1. CH3NCCH/CoAl(110) with mixed Al/Co termination: rev-vdW-DF2 longest C–N bond in the adsorbed species 1.46 Å